Y2Ag4Ga3Si (No. 38) by LDA (remark: doubtful: it includes the strain energy of another functional's geometry) -> enthalpy of formation -0.4 eV/atom
Cs2SrCaBr6 (Fm-3m) by PET-MAD-S 1.6 (machine-learned potential) -> enthalpy of formation -2.4 eV/atom
Sn5S3Se2 (No. 166) by r2SCAN -> enthalpy of formation -0.4 eV/atom
Li2SrPbSb2 (No. 164) by r2SCAN -> enthalpy of formation -0.8 eV/atom
Ga7As4Sb3 (R3m) by r2SCAN+SOC (remark: doubtful: it includes the strain energy of another functional's geometry) -> enthalpy of formation -0.3 eV/atom
TiRuAl4 (No. 38) by HSE06 (remark: doubtful: it includes the strain energy of another functional's geometry) -> enthalpy of formation -0.5 eV/atom
Au4SnSiS6 (No. 8) by PBEsol -> enthalpy of formation -0.2 eV/atom
ScZrRuZn (F-43m) by r2SCAN -> enthalpy of formation -0.5 eV/atom
La2Tl2SSe3 (P3m1) by PET-OMAD-S (machine-learned potential) -> enthalpy of formation -1.3 eV/atom
CoPdSi (F-43m) by r2SCAN -> enthalpy of formation -0.3 eV/atom
TiNb2C2 (No. 166) by HSE06 (remark: doubtful: it includes the strain energy of another functional's geometry) -> enthalpy of formation -0.8 eV/atom
Mg2AlGaAs2O2 (No. 7) by HSE06 -> enthalpy of formation -1.4 eV/atom
Sr2Ca2Mg2Sb2AsP (No. 8) by MACE-MPA-0 (machine-learned potential) -> enthalpy of formation -1.0 eV/atom
Cd3Zn3S5Te (P3m1) by r2SCAN+D4 (remark: doubtful: it includes the strain energy of another functional's geometry) -> enthalpy of formation -0.8 eV/atom
B4AsSb3 (No. 160) by MACE-MPA-0 (machine-learned potential) -> enthalpy of formation 0.3 eV/atom
Ti2Si (No. 189) by WC (remark: doubtful: it includes the strain energy of another functional's geometry) -> enthalpy of formation -0.7 eV/atom
MgCu2SiS2Se2 (No. 42) by r2SCAN+D3(BJ) (remark: doubtful: it includes the strain energy of another functional's geometry) -> enthalpy of formation -0.8 eV/atom
ZrTa3Zn2 (No. 42) by HSE06 -> enthalpy of formation 0.0 eV/atom
NiS (No. 225) by LDA -> enthalpy of formation -0.4 eV/atom [experiment: NiS (α): formation enthalpy = -82 kJ/mol]
MgY2Au (P4/mmm) by OFR2 -> enthalpy of formation -0.5 eV/atom
SrLaIr4 (No. 216) by PBEsol -> enthalpy of formation -0.5 eV/atom
Na3SbSe4 (I-42m) by PBEsol -> enthalpy of formation -0.6 eV/atom
V10CuAg (No. 12) by rev-vdW-DF2 (remark: doubtful: it includes the strain energy of another functional's geometry) -> enthalpy of formation 0.1 eV/atom
BaWSe4 (No. 141) by HSE06 -> enthalpy of formation -0.9 eV/atom
Ta4CuAg3Al4 (No. 10) by PBEsol -> enthalpy of formation -0.1 eV/atom
TaHfCN (No. 160) by PBEsol -> enthalpy of formation -1.2 eV/atom
Rb2MgGeTe4 (No. 121) by LDA (remark: doubtful: it includes the strain energy of another functional's geometry) -> enthalpy of formation -0.7 eV/atom
InNiSb (No. 216) by HSE06 (remark: doubtful: it includes the strain energy of another functional's geometry) -> enthalpy of formation -0.2 eV/atom
Sr2Al3Zn (R-3m) by OFR2 (remark: doubtful: it includes the strain energy of another functional's geometry) -> enthalpy of formation -0.3 eV/atom
SnPbGe10 (No. 8) by HSE06 -> enthalpy of formation 0.1 eV/atom
BaSr2NbSn2O9 (No. 156) by PBEsol -> enthalpy of formation -2.5 eV/atom
Zr2VSi2Ge (No. 65) by LDA (remark: doubtful: it includes the strain energy of another functional's geometry) -> enthalpy of formation -0.5 eV/atom